Formula & System & Functional & Remark & Position of the band's lowest-lying mode in the harmonic approximation [cm-1] & Highest harmonic frequency in the band [cm-1] \\
\hline
(0001)-oriented β-Si$_3$N$_4$ with 6.0 NH$_2$ and 6.0 NH surface species per nm² & band of the scissor of NH2 bonded to Hf and Si (2 modes per cell) at the reacting site after the step N-H* + N-HfCl3* → (N)2HfCl2* + HCl (earlier: HfCl4 binds at N-H and loses Cl as HCl), cell area 1.5 nm² & r2SCAN+rVV10 & such values missed their lab check in r2SCAN+rVV10; the product may have lower forms & 1555 & 1574 \\
hydroxylated α-Al$_2$O$_3$(0001) with a bridging OH density of 15.3 nm⁻² & band of the umbrella of CH3 bonded to C (2 modes per cell) at the reacting site after the step Ru(dmbd)(CO)3 → Ru(dmbd)(CO)2* + CO (dmbd = 2,3-dimethylbutadiene), cell area 1.4 nm² & r2SCAN+rVV10 & such values missed their lab check in r2SCAN+rVV10; the product may have lower forms & 1396 & 1400 \\